{"formula": "CCF3* → CCF2* + F* on Ir(100)", "xc": "rev-vdW-DF2", "TS C···F distance (bond cleavage) [Å]": 2.10, "abs(ν_imag) at the TS, rigid slab [cm-1]": 230, "transition-state net Bader charge of the adsorbate [e]": -0.76, "ΔE_ZPE‡ for the forward reaction [eV]": -0.05}